DFT results

Formula	Symmetry	Functional	Result
Rh2ZnGa	P4/mmm	r2SCAN meta-GGA	4d-projected local density of states at the Fermi level per eV per rhodium atom 0.40; 3d-projected local density of states at the Fermi level per eV per zinc atom 0.012; 4s-projected local density of states at the Fermi level per eV per gallium atom 0.015; 4p-projected local density of states at the Fermi level per eV per gallium atom 0.11
IrPtSi4	I41/amd	r2SCAN meta-GGA	5d-projected local density of states at the Fermi level per eV per iridium atom 0.15; 5d-projected local density of states at the Fermi level per eV per platinum atom 0.077; 3p-projected local density of states at the Fermi level per eV per silicon atom 0.16
BaLa2Mg9	R-3m	r2SCAN meta-GGA	5d-projected local density of states at the Fermi level per eV per barium atom 1.18; 5d-projected local density of states at the Fermi level per eV per lanthanum atom 1.92; 4f-projected local density of states at the Fermi level per eV per lanthanum atom 0.15
Ta2C	Pbcn	r2SCAN meta-GGA	5d-projected local density of states at the Fermi level per eV per tantalum atom 0.37; 2p-projected local density of states at the Fermi level per eV per carbon atom 0.048
Sc5Au4Al	P4/mmm	r2SCAN meta-GGA	3d-projected local density of states at the Fermi level per eV per scandium atom 0.76; 5d-projected local density of states at the Fermi level per eV per gold atom 0.099; 3p-projected local density of states at the Fermi level per eV per aluminum atom 0.24
HfMo2Mn9	Cm	r2SCAN meta-GGA	5d-projected local density of states at the Fermi level per eV per hafnium atom 0.56; 4d-projected local density of states at the Fermi level per eV per molybdenum atom 0.96; 3d-projected local density of states at the Fermi level per eV per manganese atom 0.56
LaAl2Ge2	I4/mmm	r2SCAN meta-GGA	5d-projected local density of states at the Fermi level per eV per lanthanum atom 0.78; 4f-projected local density of states at the Fermi level per eV per lanthanum atom 0.14; 3p-projected local density of states at the Fermi level per eV per aluminum atom 0.12; 4s-projected local density of states at the Fermi level per eV per germanium atom 0.043; 4p-projected local density of states at the Fermi level per eV per germanium atom 0.20
LaZrSb	P4/nmm	r2SCAN+rVV10	5d-projected local density of states at the Fermi level per eV per lanthanum atom 0.60; 4f-projected local density of states at the Fermi level per eV per lanthanum atom 0.054; 4d-projected local density of states at the Fermi level per eV per zirconium atom 0.80; 5s-projected local density of states at the Fermi level per eV per antimony atom 0.006; 5p-projected local density of states at the Fermi level per eV per antimony atom 0.043